Simulation summary

## GeSiC2 (space group P-6m2), Al substituting for Ge, 1 in 9
DFT (LDA) results
remark: doubtful: it includes the strain energy of another functional's geometry
ΔE_sub: 0.55 eV

## KTaS3 (space group R3m)
MS2 results
V/N: 23.3 Å3/atom

## RuNiGeSi (001) surface (space group P21), 9.3 Å film
DFT-PBEsol results
E_vac − E_F: 4.40 eV

## CdI2-type hafnium disulfide, isolated sheet, 1 layer
PBE+D3(BJ) results
cleavage energy: 0.40 J m-2

## HfZrN (space group Cmmm), C-for-N substitution (next to 4 Hf and 2 Zr), 1 in 8
DFT (r2SCAN) results
average DOS within approximately ±0.4 eV of the Fermi level: 0.430 states/eV per atom

## ordered Cd0.2Zn0.8S (11-20) surface (space group R3m), 7.7 Å film
DFT-PBE results
remark: doubtful: it includes the strain energy of another functional's geometry
E_surf: 0.43 J m-2

## Nb2Se3 (space group P21/m), (010) surface, 5.2 Å film
DFT-PBE results
E_surf: 0.67 J m-2

## YScInN3 (space group P3m1), neutral In vacancy defect (site 2 of 2), 36-atom cell
DFT (LDA) results
remark: doubtful: the moment doesn't fit the electron count, so bands are partly filled on this k-mesh
total magnetic moment per cell: 1.897 Bohr magnetons
maximum site-projected spin moment: 0.245 Bohr magnetons

## rutile titanium dioxide (110) surface (space group P42/mnm), 16.2 Å film
PBE0+D3(BJ)-ATM results
theoretical band gap: 3.93 eV
lab value: bulk TiO2 (rutile, P42/mnm): band gap = 3.0 eV (direct)

## Ruddlesden-Popper Ba2PbO4 (space group I4/mmm), (001) surface, 13.3 Å film
DFT-PBEsol results
CBM depth below vacuum: 2.44 eV

## molybdenum tetraboride (110) surface (space group Immm), 12.6 Å film
DFT-PBE results
remark: doubtful: it includes the strain energy of another functional's geometry
E_surf: 1.97 J m-2

## Sn3Si2C4Ge (space group P1)
PET-OMat-S+D3(BJ) (machine-learned potential) results
V/N: 15.2 Å3/atom

## Ga4Al4P3As5 (space group Pm), neutral Al antisite on the As site (site 1 of 5), 32-atom cell
DFT-PBEsol results
average outward breathing displacement of the defect's nearest neighbours: 0.083 angstrom
maximum change in position of a host atom: 0.159 angstrom

## ordered Sc0.75In0.25N (space group I4/mmm), Pb-for-In substitution, 1 in 4
DFT-PBEsol results
ΔE_sub: 2.34 eV

## MgCo6Si5Ge (space group P-6m2)
DFT (r2SCAN) results
average DOS within approximately ±0.4 eV of the Fermi level: 0.387 states/eV per atom

## 1T-hafnium diselenide, isolated sheet, 4 layers
LDA+SOC results
ionization potential (IP): 5.51 eV

## mercury sulfide (10-10) surface (space group P63mc), 7.4 Å film
PET-OMAD-S (machine-learned potential) results
E_surf: 0.23 J m-2

## Hg2SiO4 (space group Fddd), isolated sheet, 1 layer
DFT (LDA) results
theoretical minimum direct band gap: 2.889 eV

## AuIn2 (space group Fm-3m)
DFT (r2SCAN) results
lattice parameter a: 6.572 angstrom
ρ: 9.982 g/cc
average nearest-neighbor distance ⟨d_NN⟩: 2.846 angstrom
closest atom–atom distance: 2.846 angstrom
lab value: a = 6.5 Å (C1 (fluorite or antifluorite type)), density = 10.3 g/cm³

## Zr2CN (space group R-3m), Hf-for-Zr substitution, 1 in 14
DFT (r2SCAN) results
average DOS within approximately ±0.4 eV of the Fermi level: 0.235 states/eV per atom

## beta-MoB2 (space group R-3m), (11-20) surface, 7.5 Å film
DFT-PBE results
average DOS within approximately ±0.2 eV of the Fermi level: 0.457 states/eV per atom

## NiPt (space group R-3m)
DFT-PBE results
V/N: 13.6 Å3/atom

## 2H-molybdenum ditelluride, isolated sheet, 1 layer
rev-vdW-DF2 results
cleavage energy: 0.34 J m-2

## HfSiO4 (space group Cmmm), (010) surface, 6.5 Å film
DFT-PBEsol results
average nearest-neighbor distance ⟨d_NN⟩: 1.827 angstrom
vertical distance between the film's topmost and bottommost nuclei: 5.865 angstrom
closest atom–atom distance: 1.727 angstrom

## ScTaB2 (space group Pmn21)
DFT-PBEsol results
formation energy: -0.68 eV/atom

## WV2MoO10 (space group P-4), sheet, 1 layer
PBE+D3(BJ) results
formation energy: -2.02 eV/atom

## lanthanum tantalate (010) surface (space group P2/c), 5.7 Å film
MACE-MPA-0 (machine-learned potential) results
E_surf: 0.52 J m-2

## In3Sn (010) surface (space group Cm), 5.5 Å film
r2SCAN+D3(BJ)+SOC results
E_vac − E_F: 4.22 eV

## calcite CaCO3 (space group R-3c), neutral O vacancy, 40-atom cell, from the pure elements
DFT (r2SCAN) results
formation energy E_f: 5.01 eV

## galena (lead sulfide) (space group Fm-3m), (001) slab, 18.1 Å film
HSE06@PBE results
ionization potential (IP): 4.83 eV
lab value: PbS (Fm-3m): ionisation energy = 5 eV (photoemission threshold)

## TlBiTe2, (11-20) film, about 11 Å thick, with Lu for the outermost Bi
HSEsol results
theoretical band gap: 0.81 eV

## niobium carbide (10-10) surface (space group P63/mmc), 5.4 Å film
PET-MAD-S 1.6 (machine-learned potential) results
E_surf: 2.72 J m-2
lab value: NbC (Fm-3m): mean surface energy = 2.35 J/m²